Simulation summary

formula & symmetry & system & theory & result \\
\hline
α-Mg3Bi2 & P-3m1 & neutral Bi vacancy, Bi-rich & r2SCAN+rVV10 & unrelaxed defect formation energy 2.63 eV \\
Bi6AgS9 & C2/m & neutral bismuth-site vacancy, 4i site at (0.35, 0, 0.43), Bi-rich conditions & r2SCAN+rVV10 & unrelaxed defect formation energy -0.06 eV; change in total magnetization 0.0 μB \\
PtNiSi2 & P2_1/m & neutral nickel-site vacancy, μ_Ni at the Ni-rich limit & r2SCAN & unrelaxed defect formation energy 1.86 eV; change in total magnetization 0.0 μB \\
CaPd2Ag10 & Fmmm & neutral Ag vacancy, site 8d at 0.25 0 0.25, Ag-rich & r2SCAN & unrelaxed defect formation energy 0.95 eV; change in total magnetization 0.0 μB \\